Calculated properties

| Crystal | Space group | Case | Theory | Remark | Result |
|---|---|---|---|---|---|
| Ba2Zn3 | R-3m, rhombohedral | - | MACE-MPA-0 (machine-learned potential) | - | elastic stiffness coefficient c44 13.59 GPa; isotropic Poisson ratio (VRH) 0.326; vL (polycrystal) 2.458 km s⁻¹; polycrystalline shear wave velocity 1.248 km s⁻¹; Debye temperature from elastic constants 128.2 K |
| SrRu2P2 | I4/mmm, tetragonal | - | r²SCAN | - | V/N 18.4 Å3/atom |
| MgCdZn2TeS3 | Cm | - | HISS | doubtful: it includes the strain energy of another functional's geometry | enthalpy of mixing ΔH_mix from the P-42m end members MgCdZn2S4 and MgCdZn2Te4 47.49 meV per atom |
| MnFe2Pt | R-3m | on the lattice of MnFe2Ni | GGA-PBEsol | - | magnetic moment 0.14 μB/atom |
| Sr2H3Br | P-3m1, trigonal | - | BLYP | - | hole effective mass mh* harmonically averaged over directions 0.387 m_0; Voigt–Reuss–Hill shear modulus 17.27 GPa; VRH Young's modulus 43.85 GPa; elastic stiffness coefficient c11 59.69 GPa; elastic stiffness coefficient c12 28.15 GPa |
| Y2CN2O2 | P63/mmc, hexagonal | - | r²SCAN | without LO-TO splitting | ω_max(Γ) 2257 cm⁻¹ |
| CsIn2 | Imma, orthorhombic | - | r2SCAN+D3(BJ)-ATM | - | V/N 35.8 Å3/atom |
| Sc3Au2Zn | P4/mmm, tetragonal | - | MACE-MPA-0 (machine-learned potential) | - | formation energy from the elements -0.67 eV atom⁻¹ |
| Cs2RbRhF6 | R-3, rhombohedral | - | vdW-DF | - | formation energy from the elements -2.80 eV atom⁻¹ |
| CoCuAu8 | Cmmm, orthorhombic | - | PET-OMat-S (machine-learned potential) | not the ground state; doubtful: it relaxed to a cell whose proportions differ from the given one's by over 8% | formation energy from the elements 0.05 eV atom⁻¹ |
| TiN (titanium nitride) | Pm-3m, cubic | - | GGA-PBEsol | without LO-TO splitting | ω_max(Γ) 521 cm⁻¹ |
| NaGaSe2O8 | C2/m, monoclinic | - | r²SCAN | doubtful | hole effective mass mh* harmonically averaged over directions 1.993 m_0 |
| Pt2CuLi | Pmmm | - | HISS+SOC | - | average DOS within approximately ±0.2 eV of the Fermi level 0.347 states/eV per atom; mean Fermi speed 7.534 10⁵ m/s |
| K2YO6I | Fm-3m, cubic | (001) biaxial strain, ε = +1% | LDA | - | V/N 14.1 Å3/atom |
| Sr2Ru2NiIrAs4 | C222, orthorhombic | - | r²SCAN | - | V/N 19.7 Å3/atom |
| BaCaZn2In2 | P-3m1, trigonal | - | AM05 | - | V/N 26.6 Å3/atom |